First-principles data

RPBE//rev-vdW-DF2 predicts that SiH3CH3 adsorbed on (100)-oriented, Co/Si-terminated CoSi after prior adsorption of 3.4 CH2CHCH2 per nm² (supercell area of 1.17 nm²) (remark: the same calculation in rev-vdW-DF2 missed its lab check on clean surfaces; the layer rearranges into a higher form than its reference, and a lower one may exist; it may split as it lands) has a coverage-induced change in adsorption energy from the clean surface (positive if weaker) of 1.08 eV.
PBEsol on HSE06 geometries gives a Mg–W defect pair (Mg_{Hf}–W_{Hf}) in monoclinic HfO2 (charge -1, spin 1/2, about C1 symmetry, nucleus: Mg with 7 O at 2.04 to 2.46 Å, part of the defect, 3.19 Å from the atom with the most spin) (remark: the isotropic part lacks core polarization) an A_iso(²⁵Mg) of -2.26 MHz and an anisotropic ²⁵Mg hyperfine coupling constant b (A∥ = a + 2b) of -0.19 MHz.
rev-vdW-DF2 predicts that the band of the skeletal bend at SiH bonded to two N and O (mixed with the skeletal bend at N bonded to two C, Hf and Si; one mode per cell) at the reacting site after the step Hf-O-H* + SiH(NMe2)3 → Hf-O-SiH(NMe2)2* + HNMe2 (earlier: HfCl4 binds at O-H and loses Cl as HCl, then H2O replaces the grafted group's Cl with OH, releasing HCl (three times)) on hydroxylated α-cristobalite SiO2(101) (single silanols, 4.9 OH/nm²) (1.6 nm² surface cell) (remark: not checked against measurements; the product may have lower forms) has a surface-normal component of the infrared intensity per cell of 14 km/mol.
optB88-vdW//rev-vdW-DF2 predicts that CH3 adsorbate on Al/Cu-terminated η2-CuAl(001) slab (axes b < c < a) (remark: the same calculation in rev-vdW-DF2 missed its lab check on binding energies) has a harmonic-oscillator adsorption free energy at 10 Pa, 200 °C of -1.32 eV, a harmonic-oscillator adsorption free energy at 10 Pa, 300 °C of -1.09 eV and a harmonic-oscillator adsorption free energy at 10 Pa, 400 °C of -0.87 eV.
HISS predicts that Ge incorporated on the Si sublattice (Ge_{Si}) in sinoite (Si2N2O) (N↑ − N↓ equivalent to 0 μB at q = 0 and 1 μB at q = -1) (remark: one charge is never the lowest (negative U); from an extrapolated curve; such barriers missed their lab check, and real ones can be far lower) has a classical electron capture barrier at charge 0 from the configuration coordinate diagram of 0.33 eV, a Marcus-theory energy barrier to electron capture, initial charge 0 of 0.31 eV and an activation barrier for capture of a hole at charge -1, Marcus model of 2.04 eV.
HSE06 predicts that an O vacancy with added F near the interface of orthorhombic Hf0.5Zr0.5O2(100) on amorphous SiO2 (z = 1.9 Å into amorphous SiO2, with z = 0 at interface 1) (remark: one site in one model) has a net spin magnetic moment in charge state +1 of 0.00 μB, a closest-neighbor bond length of the F atom, to Si, charge state +1 of 1.563 angstrom and an IAO charge of the F atom, charge state +1 of -0.51 e.
HSE06 on r2SCAN geometries predicts that Co_i at the 90° Shockley partial in Si [Fd-3m] (Burgers vector 1/6⟨112⟩, line along ⟨110⟩, glide plane (111), core structure: glide set, with the single-period reconstruction, one defect per 15.4 Å of line) (remark: the same calculation in r2SCAN missed its lab check; the clean core has a lower form, which was corrected for) has a defect–dislocation interaction energy, attraction counted as positive, Fermi energy 0.1 eV above the valence band edge of 0.09 eV and a defect–dislocation interaction energy, attraction counted as positive, Fermi energy 0.98 eV above the valence band edge of 0.52 eV.
PBE0-D3(BJ)//ωB97X-D3(BJ) predicts that the gas-phase dissociative electron attachment e⁻ + NiMe2(cod) → NiMe2⁻ + cod (cod: 1,5-cyclooctadiene) (remark: not checked against measurements) has a minimum energy thermochemically required for the reaction at 0 K of -0.03 eV.